Compound & Symmetry & Case & Method & Result \\
\hline
Mg3ZrPt2 & Pmc21 & - & r2SCAN-L & density of states within about 0.4 eV of the Fermi level 0.514 states/eV per atom \\
Ni6In2N & Fm-3m & - & vdW-DF3-opt1 & density of states within about 0.4 eV of the Fermi level 0.617 states/eV per atom \\
Ti2S3 & P-31c, #163 & neutral titanium self-interstitial (Ti_i), 40-atom cell & HSE06 & density of states within about 0.4 eV of the Fermi level 0.481 states/eV per atom \\
Hf2PdAl3 & P63/mmc & neutral Pd-on-Al antisite, 36-atom cell & HSE06 & density of states within about 0.4 eV of the Fermi level 0.606 states/eV per atom \\
HfTaTeSSe2 & C2/m & - & r2SCAN+D3(BJ) & density of states within about 0.4 eV of the Fermi level 0.368 states/eV per atom; energy of mixing from HfTaS2Se2 and HfTaTe2Se2 in the P2/m structure 9.331 meV/atom \\
Ba2PtCuZn6 & R-3m, #166 & gallium on the zinc site (Ga_Zn), 1 in 18 & HSE06 & density of states within about 0.4 eV of the Fermi level 0.440 states/eV per atom \\
Nb2C & Pnma & - & PBEsol & density of states within about 0.4 eV of the Fermi level 0.477 states/eV per atom; shear modulus (Hill average) 123.0 GPa; Young's modulus (Hill average) 315.2 GPa; Poisson's ratio (Hill average) 0.281; longitudinal speed of sound in a polycrystal 7.130 km/s; transverse speed of sound in a polycrystal 3.934 km/s \\
Ti5Ta3N4 & P4mm & O substituting for N (site 4 of 4), 1 in 16 & HSE06 & density of states within about 0.4 eV of the Fermi level 0.448 states/eV per atom \\
C15 NbCr2 & - & cadmium on the niobium site (Cd_Nb), 1 in 8 & TM & density of states within about 0.4 eV of the Fermi level 0.879 states/eV per atom \\
Fe2PtPdSi2 & P4mm, #99 & osmium on the iron site (Os_Fe), 1 in 8 & BEEF-vdW & density of states within about 0.4 eV of the Fermi level 0.607 states/eV per atom; spin polarisation near the Fermi level -61.14 %; net spin moment of the cell 14.43 μB; largest spin moment on one atom 2.143 μB \\
AgCu3Zn4 & P4/mmm, #123 & neutral zinc vacancy (V_Zn), 32-atom cell & PBEsol & density of states within about 0.4 eV of the Fermi level 0.267 states/eV per atom \\
TiTa4 & R-3m, #166 & - & PBEsol & density of states within about 0.4 eV of the Fermi level 1.477 states/eV per atom \\
CuInSn2 & P4/mmm, #123 & neutral tin antisite on the copper site (Sn_Cu), 32-atom cell & PBEsol & density of states within about 0.4 eV of the Fermi level 0.435 states/eV per atom \\
RbPd2F5 & Imma, #74 & - & HISS & density of states within about 0.4 eV of the Fermi level 0.004 states/eV per atom \\
2H-NbS2 & P63/mmc & Ru substituting for Nb, 1 in 8 & HSE06+D3(BJ) & density of states within about 0.4 eV of the Fermi level 0.294 states/eV per atom \\
Mg5Pd6Sn & P2/m & Au substituting for Pd (next to 7 Mg, 6 Pd and 1 Sn), 1 in 12 & r2SCAN+D3(BJ)+SOC & density of states within about 0.4 eV of the Fermi level 0.355 states/eV per atom \\
ZrV2SnSe8 & C2, #5 & - & rMS-RPBEl & density of states within about 0.4 eV of the Fermi level 0.417 states/eV per atom; spin polarisation near the Fermi level 62.49 %; largest spin moment on one atom 1.445 μB \\
NbRu3Al2 & P4/mmm & Zn substituting for Al, 1 in 8 & PBEsol & density of states within about 0.4 eV of the Fermi level 0.512 states/eV per atom \\
La2Ag3CuAl4 & P-4m2 & Ga substituting for Al (site 2 of 3), 25% Ga & AM05 & density of states within about 0.4 eV of the Fermi level 0.635 states/eV per atom \\
RuPd5GeSi2 & Amm2, #38 & neutral silicon vacancy (V_Si), 36-atom cell & r²SCAN & density of states within about 0.4 eV of the Fermi level 0.467 states/eV per atom \\
YPt5As & P4/mmm, #123 & neutral platinum vacancy (V_Pt) (10-fold site), 28-atom cell & SCAN+rVV10 & density of states within about 0.4 eV of the Fermi level 0.281 states/eV per atom \\
Ta7Nb7V7C12P2 & P1 & middle pair & HSE06 & density of states within about 0.4 eV of the Fermi level 0.389 states/eV per atom \\
Hf4SSe6Te & P3m1 & - & r2SCAN+D3(BJ)-ATM & density of states within about 0.4 eV of the Fermi level 0.131 states/eV per atom \\
La2Sc2Bi2P & I4/mmm, #139 & arsenic on the bismuth site (As_Bi), 1 in 10 & PBEsol & density of states within about 0.4 eV of the Fermi level 0.879 states/eV per atom \\